DFT results

We ran PBE0@PBE on HfSiC2 in P63mc and found that its calculated band gap Eg is 2.38 eV. When zirconium carbide in Fm-3m, cubic (lattice fixed to that of TaC) is calculated with GGA-PBE (remark: doubtful), the bulk modulus is 396 GPa. Experimentally, unstrained ZrC (NaCl type, Fm-3m) has a bulk modulus of 227.9 GPa. We ran GGA-PBE on Pb2RuSnO6 in P4/mmm and found that its magnetic moment is 0.13 Bohr magnetons per atom. We ran GGA-PBEsol on a sheet of tungsten ditelluride (ε_biax = +0.5% in plane) and found that its min. optical phonon freq. at Γ (imag. as negative) is 122.0 cm-1. When TiSnCa2O6 in P4/mmm, tetragonal is calculated with AM05+U, the V/N is 12.4 Å³/atom. When silver in Fm-3m, cubic is calculated with GGA-PBEsol, the c44 is 53.22 GPa, the ν (Hill average) is 0.367, the longitudinal sound speed in the polycrystalline material is 3.929 km s⁻¹, the polycrystalline transverse sound velocity is 1.801 km s⁻¹ and the Debye characteristic temperature from elastic data is 236.6 K. Experimentally, it has a C44 of 44.8 GPa (single crystal, 293 K, ultrasonic), a Poisson's ratio of 0.367 (isotropic), a longitudinal speed of sound of 3.65 km/s (isotropic), a transverse speed of sound of 1.6 km/s (0.99 fine) and a Debye temperature of 225 K (fcc). We ran GGA-PBEsol on cubic lead zirconate in Pm-3m, cubic (remark: doubtful) and found that its mean nearest-neighbour distance is 2.238 Å and its average distance from the Zr site to its 6 nearest neighbors is 2.067 Å. We ran GGA-PBE on Co8Nb3Ta in R3m, rhombohedral ((0001) in-plane biaxial strain of +2%) and found that its N(E) within ~0.4 eV of EF is 1.601 states/eV per atom, its degree of spin polarisation around EF is -8.72 %, its highest spin moment of any atom is 0.508 μB and its mean biaxial stress (tension positive) is 8.121 GPa. When NdAu2Sn2 in I4/mmm is calculated with MACE-MPA-0 (machine-learned potential), the V/N is 24.7 Å³/atom. When ZrMg4N4 in P-43m, cubic is calculated with PBE0@PBE, the calculated band gap Eg is 4.23 eV. When ReSTe in R3m, rhombohedral is calculated with DFT-LDA, the N(E) within ~0.2 eV of EF is 0.801 states/eV per atom, the mean Fermi velocity ⟨vF⟩ is 2.969 10⁵ m/s, the GH is 25.18 GPa, the Hill Young's modulus EH is 66.77 GPa, the c11 is 146.1 GPa and the c12 is 34.19 GPa. We ran HSE06@PBE on SnZrSSe3 in P3m1, trigonal ((0001) in-plane biaxial strain of +1%) and found that its calculated band gap Eg is 1.21 eV. We ran PBE+D3(BJ) on W2SSe3 in P-3m1, trigonal and found that its E_form is -0.64 eV per atom. We ran HSE on VBiN2F2 in Cmmm, orthorhombic (+6.75% [001]/[100] shear strain) and found that its highest spin moment of any atom is 1.391 μB. When BST50 in Pmm2, orthorhombic (pressure: 3 GPa) is calculated with GLLB-SC (remark: doubtful), the directional harmonic mean hole mass ⟨1/mh*⟩⁻¹ is 1.416 mₑ. When a sheet of HfSeTe (+1.5% biaxial strain in its plane) is calculated with RPBE, the CBM depth below vacuum is 4.57 eV. We ran SevenNet-0 (machine-learned potential) on BiAlPAs in P3m1 and found that its E_form is -0.18 eV per atom. When Ni2SiO4 in Fd-3m (no spin) is calculated with RPBE (remark: doubtful: it includes the strain energy of another functional's geometry), the total energy relative to the FM-initialised calculation is 892.0 meV per Ni atom. We ran GGA-PBE on Zr2Sr3O7 in I4/mmm, tetragonal and found that its V/N is 15.3 Å³/atom. We ran GGA-PBE on MnAuSb in I-4m2, tetragonal (lattice fixed to that of CuMnSb) and found that its magnetic moment is 0.00 Bohr magnetons per atom. When HgCd2MgTe4 in Cm, monoclinic is calculated with PBE+D3(BJ), the calculated minimum direct energy gap is 0.594 eV. We ran GGA-PBE on Cu3Au-type Ni3Mn ((111) in-plane biaxial strain of +1%) and found that its electronic density of states at the Fermi level N(EF) is 0.912 states/eV per atom, its mean Fermi velocity ⟨vF⟩ is 2.620 10⁵ m/s, its degree of spin polarisation around EF is 2.98 % and its highest spin moment of any atom is 3.055 μB. In the lab, unstrained Ni3Mn (Pm-3m) shows an ordered moment of 3.15 μB (for Mn, atomically ordered alloy, approximate value). We ran GGA-PBEsol on Al3Ga2InN6 in Cm, monoclinic and found that its calculated band gap Eg is 2.42 eV. We ran revPBE on zinc fluoride in Pbcn, orthorhombic and found that its E − E_rutile is 8.57 meV per atom.